Computed values

r²SCAN predicts that the AlIn₄Ti₅(101) surface (space group P4/mmm, #123) (8.7 Å thin film) has a mean nearest-neighbor separation of 2.789 Å, a film thickness measured between the outermost atomic centers of 7.872 Å and a shortest nearest-neighbor distance of 2.578 Å.
GGA-PBEsol gives a neutral N vacancy defect (site 4 of 5) in GaIn₅N₅Sb (space group P3m1, #156) (36-atom simulation cell, with respect to the elemental phases) a defect formation energy of 1.55 eV.
MACE-MPA-0 (machine-learned potential) gives SnCu₂Pd₂ (space group C2/m, #12) a modulus of rigidity (Hill average) of 27.60 GPa, a modulus of elasticity (Hill average) of 76.84 GPa, a Poisson's ratio ν_H in the Hill approximation of 0.392, a v_L (polycrystal) of 3.939 km s⁻¹, a polycrystalline shear wave velocity of 1.660 km s⁻¹ and a Debye characteristic temperature from elastic data of 225.6 K.
GGA-PBEsol gives TaNi7 (space group Fm-3m) (remark: doubtful: the run may have ended in a false, metastable or unconverged electronic or spin state) a max. atomic spin moment m_s of 0.279 μ_B.
r2SCAN+rVV10 predicts that the MnAgSe₂(101̄0) surface (space group P3̄m1, #164) (13.0 Å thin film) has a surface energy of 0.63 J m⁻².
RS-DDH gives Si-site In in SiWO₅ (space group C2/c, #15) (1 in every 4 substituted) (remark: doubtful: the k-mesh, or the interpolation on it, may be too coarse) a computed largest spacing between adjacent energy levels near the Fermi level of 3.463 eV and a computed energy separation between the highest filled and lowest empty states of 0.000 eV.
HSE predicts that the (100) surface of FrAuSe (space group Cmcm) (10.9 Å film) has a computed band gap of 2.27 eV.
HSE gives a film, in (110) orientation, of InAgLaSr (~8 Å thick, outermost In replaced by Ga) an electronic density of states near the Fermi level (within about 0.2 eV) of 0.579 states/eV per atom.